HSE06 on r2SCAN geometries run on amorphous InGaZnO4 (a-InGaZnO4), Zn atom (bonded to 5 O at 1.94 to 2.24 Å), defect-free, quenched sample 6 (remark: such values missed their lab check; a learned potential made the glass) finished: electric quadrupole interaction constant C_Q(⁶⁷Zn) = -20.4 MHz
LAK on r2SCAN geometries run on amorphous oxide with a metal composition of In:Ga:Zn = 1:3:6, Zn atom (bonded to 5 O at 1.93 to 2.39 Å), defect-free, quenched sample 1 (remark: such values missed their lab check; a learned potential made the glass) finished: electric quadrupole interaction constant C_Q(⁶⁷Zn) = 23.0 MHz
HSE06 on r2SCAN geometries run on amorphous oxide with a metal composition of In:Ga:Zn = 5:1:6, Zn atom (bonded to 4 O and 1 H; to 5 O without the defect; 1.68 Å from the defect) at an O vacancy holding one H (charge -1; as H on metal; the missing O was bonded to 2 In and 2 Zn; nearest metals In at 1.6 Å, In at 1.9 Å, In at 2.5 Å, Zn at 2.5 Å and Zn at 2.8 Å) (remark: such values missed their lab check; a learned potential made the glass; it may ionize in a larger cell; metals trap two of the electrons, and in HSE06 such forms are almost never as stable as charge +1; includes a lasting rearrangement of the glass) finished: electric quadrupole interaction constant C_Q(⁶⁷Zn) = 12.4 MHz
r2SCAN run on amorphous oxide with a metal composition of In:Ga:Zn = 2:1:2, Zn atom (bonded to 4 O; 3.55 Å from the defect) at an O vacancy (charge +2; the missing O was bonded to 2 In and 2 Zn; nearest metals Zn at 1.8 Å, In at 2.3 Å, Zn at 2.9 Å, In at 2.9 Å and Zn at 3.2 Å) (remark: such values missed their lab check; a learned potential made the glass; the sign means little, as η is near 1) finished: electric quadrupole interaction constant C_Q(⁶⁷Zn) = -15.0 MHz, quadrupole asymmetry parameter η = 0.96
r2SCAN run on amorphous In-Ga-Zn oxide (In:Ga:Zn = 4:1:1), Zn atom (bonded to 3 O; 3.77 Å from the defect) at interstitial H (charge +1; as a hydroxyl; nearest metals Ga at 2.4 Å, In at 2.7 Å, In at 2.7 Å, Ga at 2.9 Å and Ga at 3.1 Å) (remark: such values missed their lab check; a learned potential made the glass) finished: electric quadrupole interaction constant C_Q(⁶⁷Zn) = 54.8 MHz, quadrupole asymmetry parameter η = 0.15
r2SCAN with semicore states run on amorphous oxide with a metal composition of In:Ga:Zn = 1:1:2, Zn atom (bonded to 5 O at 1.93 to 2.24 Å), defect-free, quenched sample 4 (remark: such values missed their lab check; a learned potential made the glass) finished: electric quadrupole interaction constant C_Q(⁶⁷Zn) = 35.1 MHz
r2SCAN with semicore states run on amorphous oxide with a metal composition of In:Ga:Zn = 4:2:3, Zn atom (bonded to 4 O at 1.86 to 2.05 Å), defect-free, quenched sample 4 (remark: such values missed their lab check; a learned potential made the glass) finished: electric quadrupole interaction constant C_Q(⁶⁷Zn) = -24.3 MHz
HSE06 on r2SCAN geometries run on amorphous oxide of In and Zn in the atomic ratio 1:1, Zn atom (bonded to 4 O; 3.39 Å from the defect) at an O vacancy (charge 0; the missing O was bonded to 3 In and 1 Zn; nearest metals In at 2.0 Å, In at 2.4 Å, Zn at 2.6 Å, In at 2.8 Å and Zn at 3.4 Å) (remark: such values missed their lab check; a learned potential made the glass) finished: electric quadrupole interaction constant C_Q(⁶⁷Zn) = 50.0 MHz
HSE06 on r2SCAN geometries run on amorphous oxide with a metal composition of In:Ga:Zn = 1:3:2, Zn atom (bonded to 4 O; 3.89 Å from the defect) at an O vacancy holding one H (charge -1; as H on metal; the missing O was bonded to 1 In, 1 Ga and 1 Zn; nearest metals Zn at 1.5 Å, Ga at 1.6 Å, In at 2.4 Å, Ga at 3.1 Å and Zn at 3.3 Å) (remark: such values missed their lab check; a learned potential made the glass; the structure isn't a minimum in HSE06; metals trap two of the electrons, and in HSE06 such forms are almost never as stable as charge +1) finished: electric quadrupole interaction constant C_Q(⁶⁷Zn) = 20.4 MHz
r2SCAN run on amorphous oxide of Ga and Zn in the atomic ratio 1:5, Zn atom (bonded to 3 O; to 4 O without the defect; 2.41 Å from the defect) at an O vacancy holding two H (charge +2; as one H on metal and a hydroxyl; the missing O was bonded to 2 Ga and 1 Zn; nearest metals Ga at 1.4 Å, Zn at 1.9 Å, Ga at 2.3 Å, Zn at 3.6 Å and Zn at 3.6 Å) (remark: such values missed their lab check; a learned potential made the glass; includes a lasting rearrangement of the glass) finished: electric quadrupole interaction constant C_Q(⁶⁷Zn) = 51.3 MHz, quadrupole asymmetry parameter η = 0.52
HSE06 on r2SCAN geometries run on amorphous oxide of In and Zn in the atomic ratio 1:3, Zn atom (bonded to 4 O; to 5 O without the defect; 2.62 Å from the defect) at interstitial H (charge -1; as a hydroxyl; nearest metals Zn at 2.2 Å, In at 2.4 Å, Zn at 2.5 Å, In at 2.6 Å and Zn at 2.6 Å) (remark: such values missed their lab check; a learned potential made the glass; it may ionize in a larger cell; metals trap two of the electrons, and in HSE06 such forms are almost never as stable as charge +1; includes a lasting rearrangement of the glass) finished: electric quadrupole interaction constant C_Q(⁶⁷Zn) = -11.3 MHz
HSE06 on r2SCAN geometries run on amorphous In-Ga-Zn oxide (In:Ga:Zn = 1:2:1), Zn atom (bonded to 4 O at 1.93 to 2.00 Å), defect-free, quenched sample 4 (remark: such values missed their lab check; a learned potential made the glass) finished: electric quadrupole interaction constant C_Q(⁶⁷Zn) = 28.1 MHz
LAK on r2SCAN geometries run on amorphous In-Ga-Zn oxide (In:Ga:Zn = 1:1:4), Zn atom (bonded to 4 O at 1.94 to 2.09 Å) (the higher in coupling of 2 such), defect-free, quenched sample 3 (remark: such values missed their lab check; a learned potential made the glass) finished: electric quadrupole interaction constant C_Q(⁶⁷Zn) = 21.9 MHz
r2SCAN run on amorphous oxide with a metal composition of In:Ga:Zn = 2:2:1, Zn atom (bonded to 4 O; 3.28 Å from the defect) at interstitial H (charge -1; as H on metal; nearest metals In at 1.8 Å, Ga at 1.9 Å, Zn at 3.3 Å, In at 3.4 Å and In at 3.4 Å) (remark: such values missed their lab check; a learned potential made the glass; usually not the lowest form at this charge; includes a lasting rearrangement of the glass; the sign means little, as η is near 1) finished: electric quadrupole interaction constant C_Q(⁶⁷Zn) = 21.4 MHz, quadrupole asymmetry parameter η = 0.98